Formula & System & Method & Remark & CBM depth below vacuum [eV] \\
\hline
Ga2BiSbSe3Te3 & sheet & GGA-PBEsol & doubtful & 4.65 \\
germanium telluride (GeTe) & freestanding sheet, strained -1% along both in-plane axes & r²SCAN & - & 3.33 \\
lead fluoride (PbF$_{2}$) & freestanding sheet & GGA-PBEsol & - & 3.55 \\
InS & sheet & HSE06@PBE & - & 4.16 \\
HfZrTiSe$_{6}$ & freestanding sheet & GGA-PBEsol & - & 5.34 \\
BiSbSe$_{3}$ & freestanding sheet & GGA-PBEsol & doubtful & 5.06 \\
Zr$_{2}$SSe$_{3}$ & freestanding sheet & GGA-PBEsol & - & 5.24 \\
Ga4TeSeS2 & sheet & r2SCAN+D3(BJ) & doubtful & 3.59 \\